DFT results

crystal & symmetry & system & theory & remark & result \\
\hline
Mg2Ag2In & P4/mbm & - & r2SCAN+D3(BJ)-ATM & doubtful & density of electronic states g(E) within roughly 0.4 eV on either side of the Fermi level 0.248 states/eV per atom \\
AgMnSe2 & P-3m1 & - & SevenNet-0 (machine-learned potential) & - & volume 20.8 Å³ per atom \\
H1 In1 S1 & P$\bar{1}$ & As$_{S}$ center, 1 in 8 & r2SCAN+D3(BJ) & - & lattice parameter a 3.938 angstrom; cell parameter along the b axis 3.941 angstrom; unit-cell parameter c 10.12 angstrom; average distance from the impurity site to the 3 nearest atoms 2.569 angstrom; change in average atomic volume 1.487 % \\
π-Mg$_{3}$FeAl$_{9}$Si$_{5}$ & - & - & vdW-DF3-opt1 & - & density of electronic states g(E) within roughly 0.4 eV on either side of the Fermi level 0.244 states/eV per atom \\